## SnSSe in C2/m, no. 12, -1% uniaxial strain along [010]
PBE+D3(BJ) results
remark: doubtful
directionally averaged hole effective mass (harmonic mean): 0.387 m₀